First-principles data

Ti₃Ir₃SiGe₂ (P6̄2m, no. 189) / PET-MAD-S 1.6 (machine-learned potential) / Hill shear modulus 83.14 GPa / VRH Young's modulus 215.9 GPa / single-crystal elastic constant C11 311.1 GPa / single-crystal elastic constant C12 109.8 GPa / single-crystal elastic constant C13 127.0 GPa / single-crystal elastic constant C33 258.1 GPa
Sr3In4Al2 (C2/m) / MACE-MPA-0 (machine-learned potential) / Hill shear modulus 21.47 GPa / VRH Young's modulus 53.62 GPa / polycrystalline Poisson's ratio ν (Hill average) 0.249 / longitudinal sound velocity v_l (polycrystalline) 3.632 km s⁻¹ / aggregate shear-wave velocity V_S 2.100 km s⁻¹ / Debye temperature Θ_D from the average sound velocity 224.8 K
La3Ag2NiGa2Sn (Amm2) / SevenNet-l3i5 (machine-learned potential) / Hill shear modulus 14.46 GPa / VRH Young's modulus 39.76 GPa / maximum phonon frequency at Γ (simulation cell) 131.7 cm-1 / excess enthalpy over a mechanical mixture of P6̄2m La₃Ag₂NiSn₃ and P6̄2m La₃Ag₂NiGa₃ 7.638 meV per atom / polycrystalline Poisson's ratio ν (Hill average) 0.375 / longitudinal sound velocity v_l (polycrystalline) 3.150 km s⁻¹
In₃Ga₃P₂As₄ (Pm, no. 6) / optPBE-vdW / Hill shear modulus 30.68 GPa / VRH Young's modulus 77.67 GPa / maximum phonon frequency at Γ (simulation cell) 312.5 cm-1 / polycrystalline Poisson's ratio ν (Hill average) 0.266 / calculated Vickers hardness (empirical relation) 4.633 GPa / longitudinal sound velocity v_l (polycrystalline) 4.436 km s⁻¹
Mg₄HgPbSe₄Te₂ (Cm, no. 8) / r2SCAN meta-GGA / Hill shear modulus 11.51 GPa / VRH Young's modulus 31.58 GPa / excess enthalpy over a mechanical mixture of Cmc21 Mg₂PbSe₂Te and Cmc21 Mg₂HgSe₂Te 13.66 meV per atom / polycrystalline Poisson's ratio ν (Hill average) 0.372 / longitudinal sound velocity v_l (polycrystalline) 3.411 km s⁻¹ / aggregate shear-wave velocity V_S 1.539 km s⁻¹
YSc3In2N6 (C2) / PET-OMat-S (machine-learned potential) / Hill shear modulus 100.1 GPa / VRH Young's modulus 251.9 GPa / polycrystalline Poisson's ratio ν (Hill average) 0.258
Mn₄AlC₂As (P6̄m2, no. 187) / MACE-MPA-0 (machine-learned potential) / Hill shear modulus 61.36 GPa / VRH Young's modulus 149.2 GPa / single-crystal elastic constant C11 172.5 GPa / single-crystal elastic constant C12 32.91 GPa / single-crystal elastic constant C13 41.82 GPa / single-crystal elastic constant C33 216.2 GPa
Co₅Cu (P6̄m2, no. 187) / MACE-MPA-0 (machine-learned potential) / Hill shear modulus 80.18 GPa / VRH Young's modulus 209.9 GPa / single-crystal elastic constant C11 305.6 GPa / single-crystal elastic constant C12 150.2 GPa / single-crystal elastic constant C13 96.26 GPa / single-crystal elastic constant C33 349.6 GPa